Computed values

r²SCAN+rVV10//rev-vdW-DF2 predicts that the reaction Ti(N(CH3)2)4* + H* → Ti(N(CH3)2)3* + HN(CH3)2* on Si/Ti-terminated Ti5Si3(0001) (remark: this method puts whole depositions too far uphill; run without spin, with rev-vdW-DF2's change with spin added; the program warned about an electronic state) has a ΔrE for separately adsorbed species of 0.48 eV.
rev-vdW-DF2 predicts that the reaction N2O* → N2* + O* on Rh(111) precovered with 1.3 hfac per nm² (1.57 nm² cell, hfac: hexafluoroacetylacetonate) (remark: not checked against measurements) has a ΔrE for separately adsorbed species of -2.65 eV.
optB88-vdW//rev-vdW-DF2 predicts that the reaction Ru(cymene)(chd)* + O* → Ru(cyclo[C(C(CH3)2)CHCHC(CH3)CHCH])(chd)* + OH* on Ru(10-11) (chd: 1,3-cyclohexadiene, cymene: p-cymene) (remark: this method puts whole depositions too far uphill; an adsorbate's ring lies on the surface, and has nearly left its metal) has a ΔrE for separately adsorbed species of -2.86 eV.
RPBE//r²SCAN+rVV10 gives the etch step (*Si)GeCl3 → *SiCl + GeCl2(g) (GeCl2 leaving; once the site has reacted with 2 Cl2) on Cl/Si0.5Ge0.5(100)-(2×1) at a coverage of one Cl on each dimer atom (at the Ge that starts bonded to Cl at 2.18, Cl at 2.18, Cl at 2.20, Cl at 2.77 and Si at 2.53 Å, whose 2.18 Å bond breaks, whose 2.53 Å bond breaks, 1.22 nm² cell) (remark: r2SCAN+rVV10 missed its lab check on desorption; includes the strain of a crowded layer; may include the relief of strain in an etched pit; one random arrangement of the alloy; other bonds change too) a ΔE for the reaction giving separated products of -2.17 eV and a desorption energy of the gas-phase product of -0.57 eV.
rev-vdW-DF2 on r²SCAN+rVV10 geometries predicts that the reaction Si-N + HBr → Si-Br + H-N of one molecule with one Si-N bond in amorphous SiBCN with 8% H (modelled as Si28B24N54C8H10) (at one 1.76 Å bond picked for a low transition state, with the attacked Si bonded to 4 N, and the leaving N to 1 H and 2 Si at angles of 123° and 123° to the bond) (remark: the same calculation in r2SCAN+rVV10 missed its lab check on reaction energies; the glass is a bond-switching model; this glass's gap and easiest reactions may be those of defects; the molecule splits at another bond first; the attacked bond doesn't fully break) has a ΔE_rxn (vs. free molecule + empty glass, negative = favourable) of -0.98 eV.
r²SCAN+rVV10//rev-vdW-DF2 gives conversion of the ring species cyclo[CCCH2CHCCHCH2CH]* to cyclo[CCCHCH2CHCCHCH]* with release of H* onto Pt(111) (remark: not checked against measurements) a ΔrE for separately adsorbed species of 0.00 eV.
optB88-vdW//rev-vdW-DF2 predicts that the reaction H2O* + O* → 2 OH* on Ru/Si-terminated CsCl-type RuSi(110) precovered with 14.4 Si per nm² (A = 0.97 nm²) (remark: not checked against measurements; the surface itself rearranges; an adsorbed state may be short-lived) has a ΔrE for separately adsorbed species of -0.17 eV.
RPBE//rev-vdW-DF2 predicts that the cleavage of adsorbed Si3H8 to adsorbed SiH3SiHSiH3 plus adsorbed H on Ni/Si-terminated NiSi(111) precovered to 1.9 dmap per nm² (1.54 nm² cell, dmap: 1-dimethylamino-2-propoxide) (remark: not checked against measurements; an adsorbed state may be short-lived; it may split as it lands; the layer rearranges into a lower form than its reference; the layer has a lower arrangement that the search missed) has a ΔrE for separately adsorbed species of -0.65 eV.
rev-vdW-DF2 predicts that the dissociation of SiCl2OCH3* into SiClOCH3* and Cl* on the Si-terminated HfSi(210) surface (lattice parameters b < c < a) (remark: not checked against measurements) has a ΔrE for separately adsorbed species of -0.16 eV.
rev-vdW-DF2 on r²SCAN+rVV10 geometries predicts that the reaction B-N + H2S → B-SH + H-N of one molecule with one B-N bond in sp²-bonded amorphous phase of BN (mean value for 3 representative bonds) (remark: the same calculation in r2SCAN+rVV10 missed its lab check on reaction energies; the glass is a bond-switching model; at some sites the attacked bond doesn't fully break) has a ΔE_rxn (vs. free molecule + empty glass, negative = favourable) of 0.68 eV.
r²SCAN+rVV10 predicts that the etch step (*N)2SiF2 + CHF3(g) → (*N)SiF3 + *N(CHF2) (CHF3 breaking the Si-N back bond; once the site has reacted with 1 HF; the site also has a dative bond to *NH2) on (0001) surface of β-Si3N4 terminated by F (6.0 nm⁻²) and NH (6.0 nm⁻²) (in-plane cell area of 1.50 nm²) (remark: not checked against measurements; other bonds change too) has an energy of reaction from isolated reactants to product at the most favorable site sampled of -0.01 eV.
RPBE//r²SCAN+rVV10 gives the etch step (*N)(*O)2Si(NH2) + HF(g) + NH3(g) → (*O)2SiF(NH2) + *NH + NH3(g) (HF breaking the Si-N back bond, with NH3 as the proton's relay) on Si2N2O (amorphous, surface groups per nm²: 1.7 NH2, 3.4 OH, 3.4 NH) (Si site with initial bond lengths Si-O 1.63, 1.64 Å and Si-N 1.71, 1.72 Å, breaking the 1.72 Å bond, 1.18 nm² cell) (remark: not checked against measurements; one patch of a glass that a learned potential made; one site of one small amorphous model; the surface is metastable, as it has a lower form) a ΔE_rxn (separated reactants → separated products, best site found) of -0.09 eV.
RPBE//rev-vdW-DF2 gives the reaction H2* → 2 H* on Al-terminated Al3Ti(110) precovered with 8.6 CH3 per nm² (A = 1.4 nm²) (remark: not checked against measurements; the surface itself rearranges; the layer rearranges into a lower form than its reference; the layer has a lower arrangement that the search missed; the layer is metastable) a ΔrE for separately adsorbed species of -0.21 eV.
RPBE//rev-vdW-DF2 predicts that CH3CH2OH(a) → CH3CH2O(a) + H(a) on Ir(111) precovered with 1.9 hexafluoroacetylacetonato ligands/nm² (1.61 nm² cell, hfac: hexafluoroacetylacetonate) (remark: not checked against measurements) has a ΔrE for separately adsorbed species of 0.33 eV.
rev-vdW-DF2 predicts that the elementary step Al(CH3)2F* → Al(CH3)F* + CH3* on RuAl(110) with mixed Al/Ru termination (remark: this method puts whole depositions too far uphill) has a ΔrE for separately adsorbed species of -0.15 eV.
PBE0-D3(BJ) on r²SCAN+rVV10 geometries predicts that the reaction Al-O + HF → Al-F + H-O of one molecule with one Al-O bond in MgAl2O4 (amorphous) (lowest obtained in a survey of bonds of the same type) (remark: the same calculation in r2SCAN+rVV10 missed its lab check on reaction energies; a learned potential made the glass; the search is unsure in glasses with a metal; the attacked bond doesn't fully break; includes a lasting rearrangement of the glass) has a ΔE_rxn (vs. free molecule + empty glass, negative = favourable) of -2.06 eV.
rev-vdW-DF2 predicts that *SiFCH3 → *SiCH3 + *F on the Co/Si-terminated CoSi2(110) facet (remark: not checked against measurements) has a ΔrE for separately adsorbed species of -0.19 eV.
r²SCAN+rVV10 gives the reaction Si-O + HBr → Si-Br + H-O of one molecule with one Si-O bond in amorphous SiO2 with one OH group to six Si (modelled as Si36O75H6) (lowest found in a search over such bonds) (remark: this method missed its lab check on reaction energies; the glass is a bond-switching model) a ΔE_rxn (vs. free molecule + empty glass, negative = favourable) of -0.13 eV.
r²SCAN on r²SCAN+rVV10 geometries predicts that the reaction P=O + H2 → P(H)-OH of one molecule with one P=O bond in phosphosilicate glass with one P to eight Si (modelled as Si32P4O74) (at one 1.45 Å bond picked for a low transition state, with the attacked P bonded to 4 O, and the double bond's O to 1 P) (remark: the same calculation in r2SCAN+rVV10 missed its lab check on reaction energies; the glass is a bond-switching model) has a ΔE_rxn (vs. free molecule + empty glass, negative = favourable) of 0.64 eV.
r²SCAN+rVV10 gives the reaction Ge-Se + NH3 → Ge-NH2 + H-Se of one molecule with one Ge-Se bond in amorphous GeSe (lowest found in a search over such bonds) (remark: this method missed its lab check on reaction energies; a learned potential made the glass) a ΔE_rxn (vs. free molecule + empty glass, negative = favourable) of 0.42 eV.
RPBE//rev-vdW-DF2 gives the reaction ZrCpCl2* + AlH3Cl* → ZrHCpCl2* + AlH2Cl* on Al-terminated D023-ZrAl3(110) (remark: this method puts whole depositions too far uphill) a ΔrE for separately adsorbed species of -0.53 eV.
RPBE//rev-vdW-DF2 gives the elementary step *Hf(NH3)I2 → *Hf(NH2)(HI)I on the Hf/N-terminated (100) surface of HfN (remark: this method puts whole depositions too far uphill) a ΔrE for separately adsorbed species of 1.37 eV.
r²SCAN+rVV10//rev-vdW-DF2 gives the surface reaction Al(C2H5)Cl* → Al(C2H5)* + Cl* over θ-CuAl2(101) (Al/Cu termination) (remark: this method puts whole depositions too far uphill) a ΔrE for separately adsorbed species of -0.18 eV.
r²SCAN+rVV10 predicts that the etch step (*NH)2(*O)SiF + CH3F(g) → (*NH)2SiF2 + *OCH3 (CH3F breaking the Si-O back bond; NH in place of two of the site's O neighbours) on OH-terminated SiO2(101) (α-cristobalite, single silanols, 4.9 OH nm⁻²) (in-plane cell area of 1.63 nm²) (remark: not checked against measurements) has a ΔE_rxn from isolated reactants to product of 0.44 eV.
RPBE//rev-vdW-DF2 predicts that the reaction CH3NCH* → CH3N* + CH* on Al-terminated Ni2Al3(10-11) (remark: not checked against measurements) has a ΔrE for separately adsorbed species of -1.17 eV.
RPBE//r²SCAN+rVV10 gives the etch step *TaCl2 + *Cl → TaCl3(g) (the Ta is an adatom, and takes Cl from the terrace) on Cl-covered Ta(110) (0.8 Cl atoms per nm² on the terrace) (cell area 1.23 nm²) (remark: not checked against measurements; a structure isn't fully relaxed; its electronic state is in doubt) a reaction energy excluding product desorption of 0.56 eV and a product desorption energy of 3.23 eV.
r²SCAN+rVV10 gives the reaction F* + H* → HF(g) (recombinative desorption) at facing atoms of two dimer rows (Si-F and Si-H) on otherwise unpassivated Si(001)-(2×1) (surface supercell of 2.36 nm²) (remark: not checked against measurements; a state with two lone dangling bonds may have a lower, spin-polarized form) an overall reaction energy, products separated of 2.93 eV, a surface reaction energy excluding product desorption of 2.58 eV and a desorption energy of the gaseous product of 0.35 eV.
RPBE//rev-vdW-DF2 predicts that the reaction HCO* → CH* + O* on Al/Cu-terminated η2-CuAl(001) (axes b < c < a) (remark: not checked against measurements) has a ΔrE for separately adsorbed species of -0.84 eV.
RPBE//rev-vdW-DF2 predicts that the reaction CH3C(CH2)(CH3)N* → CH3C(CH2)CH3* + N* on Mo(110) precovered with 23.2 B per nm² (1.12 nm² cell) (remark: not checked against measurements) has a ΔrE for separately adsorbed species of -0.15 eV.
rev-vdW-DF2 gives the reaction Ta(NH2)Cp(CO)2* → Ta(NH2)Cp(CO)* + CO* on N-terminated ε-TaN(10-11) (remark: this method puts whole depositions too far uphill) a ΔrE for separately adsorbed species of -0.56 eV.
rev-vdW-DF2 on r²SCAN+rVV10 geometries predicts that the reaction In-O + H2S → In-SH + H-O of one molecule with one In-O bond in In2O3 (amorphous) (site picked for a low product: 2.32 Å bond, attacked In coordinated by 5 O, leaving O coordinated by 4 In at 90°, 105°, 135° to the bond) (remark: the same calculation in r2SCAN+rVV10 missed its lab check on reaction energies; a learned potential made the glass; other bonds change too; the search is unsure in glasses with a metal; the molecule falls apart with no barrier; includes a lasting rearrangement of the glass) has a ΔE_rxn (vs. free molecule + empty glass, negative = favourable) of 1.13 eV.
r²SCAN+rVV10 gives the reaction Nb-O + HCl → Nb-Cl + H-O of one molecule with one Nb-O bond in Nb2O5 (amorphous) (attack on the Nb of an NbO5 unit at one 2.09 Å bond chosen for a low saddle point, leaving O shared by 2 Nb with a bridging angle of 127°) (remark: this method missed its lab check on reaction energies; a learned potential made the glass; other bonds change too; the search is unsure in glasses with a metal; the molecule falls apart with no barrier; the attacked bond doesn't fully break) a ΔE_rxn (vs. free molecule + empty glass, negative = favourable) of -1.20 eV.